Computed values

Task: estimate the DFT-PBEsol result for a neutral In vacancy in BaAg2InSe4 in I-42m (32-atom cell).
Answer: near-Fermi-level density of states (DOS, window half-width ≈ 0.4 eV) 0.454 states/eV per atom

Task: estimate the MS1 result for a CrP2(100) slab in C2/m (17.6 Å thick film).
Answer: work function φ 4.56 eV

Task: estimate the AM05 result for AlAg8 in I4/mmm.
Answer: near-Fermi-level density of states (DOS, window half-width ≈ 0.2 eV) 0.274 states/eV per atom

Q: What does HSE12s give for an Al5Ni2Co2Ru(110) slab in P4mm (8.2 Å thick film)?
A: The theoretical band-gap energy is 0.00 eV.

Task: estimate the DFT-r2SCAN result for a Cu3NiPt2(001) slab in I41/amd (16.5 Å thick film).
Answer: avg. NN distance r_NN 2.559 Å, vertical distance between the film's topmost and bottommost nuclei 14.58 Å and minimum interatomic distance 2.533 Å

Task: estimate the SevenNet-0 (machine-learned potential) result for Ba3CaPt6Cu2 in R3m.
Answer: bulk modulus 100 GPa

Task: estimate the r2SCAN+rVV10 result for the neutral arsenic self-interstitial in Al6P4AsSb in Pm (pure-element reservoirs, 48-atom supercell) (remark: doubtful: it includes the strain energy of another functional's geometry).
Answer: defect formation energy 3.21 eV

Task: estimate the DFT-PBEsol result for a MnCrV2(110) slab in Fm-3m (8.1 Å thick film).
Answer: near-Fermi-level density of states (DOS, window half-width ≈ 0.2 eV) 1.020 states/eV per atom

Q: What does DFT-PBEsol give for Bi substituting for Sb in Ag3SbSe3 in R-3 (1 in 4)?
A: The substitutional energy is -0.32 eV.

Task: estimate the HSEsol result for an ordered Cd0.2Hg0.8Se0.4Te0.6(100) slab in I-4m2 (9.0 Å thick film).
Answer: theoretical band-gap energy 1.20 eV

Q: What does DFT-HSE06 give for the (10-10) surface of Pd3AgCu2 in P-3m1 (9.4 Å film)?
A: The near-Fermi-level density of states (DOS, window half-width ≈ 0.2 eV) is 0.329 states/eV per atom.

Task: estimate the OFR2 result for PtSn2TiS8 in P2/m.
Answer: near-Fermi-level density of states (DOS, window half-width ≈ 0.4 eV) 0.198 states/eV per atom

Q: What does DFT-HSE06 give for the (110) surface of LaNiBi in F-43m (7.0 Å film)?
A: The theoretical band-gap energy is 0.27 eV.

Task: estimate the HISS+SOC result for a Ga2Co2Ge(10-10) slab in P-3m1 (13.7 Å thick film) (remark: doubtful: the cells may be in different spin or electronic states, so their differences needn't come from the stated change).
Answer: near-Fermi-level density of states (DOS, window half-width ≈ 0.2 eV) 0.443 states/eV per atom

Q: What does r2SCAN+rVV10 give for nickel-site copper in Ga5Ni in I4/mcm (1 in every 4 substituted)?
A: The substitutional energy is 1.02 eV.

Task: estimate the DFT-r2SCAN result for magnesium-site tin (site 1 of 2) in Rh4FeZrMg2 in P4/mmm (1 in every 8 substituted).
Answer: near-Fermi-level density of states (DOS, window half-width ≈ 0.4 eV) 0.260 states/eV per atom, spin polarisation of the electronic states near the Fermi level -8.31 %, net μ_spin per cell 17.98 μ_B and largest atomic spin magnetic moment 3.533 μ_B

Q: What does HSE06+D3(BJ) give for a nanosheet of ordered InTe0.5Se0.5 in P-3m1 (1L nanosheet)?
A: The theoretical band-gap energy is 1.91 eV.

Task: estimate the vdW-DF3-opt2 result for phosphorus-site sulfur (site 4 of 5) in B6P5Sb in Cm (1 in every 10 substituted) (remark: doubtful: it includes the strain energy of another functional's geometry).
Answer: substitutional energy 1.45 eV

Q: What does DFT-HSE06 give for a neutral palladium vacancy (site 1 of 3) in Cu6Pd6Ca in C2/m (pure-element reservoirs, 26-atom supercell) (remark: doubtful: it includes the strain energy of another functional's geometry)?
A: The defect formation energy is 1.41 eV.

Q: What does DFT-HSE06 give for Al substituting for Si (site 1 of 2) in HfSiC2 in P63mc (8.33% Al) (remark: doubtful: the k-mesh, or the interpolation on it, may be too coarse)?
A: The net μ_spin per cell is 1 μ_B and the largest atomic spin magnetic moment is 0.108 μ_B.

Q: What does r2SCAN+rVV10 give for a neutral Br vacancy in NaO2Br in P21/c (32-atom cell, from the pure elements)?
A: The defect formation energy is 1.29 eV.

Task: estimate the PET-OMat-S (machine-learned potential) result for a neutral N vacancy (site 4 of 4) in Ga3Al3N4As2 in P3m1 (36-atom cell, from the pure elements).
Answer: defect formation energy 2.65 eV

Task: estimate the DFT-r2SCAN result for Sn6Si3Ge in R3m.
Answer: energy of mixing ΔE_mix (reference states: Sn3Ge2 and Sn3Si2, both in space group R3m) 5.750 meV per atom

Task: estimate the HSEsol result for a Cu7Co(010) slab in P21/m (6.2 Å thick film) (remark: doubtful: the result may have an error that comes from the set-up or the analysis).
Answer: largest atomic spin magnetic moment 2.040 μ_B